First-principles data

Compound  Symmetry  Functional  Magnetic moment [μB/atom]
Ni2MnGe  I4/mmm  DFT (r2SCAN)  1.22
Tl2HgTe2  Pbam  r²SCAN+rVV10  0.00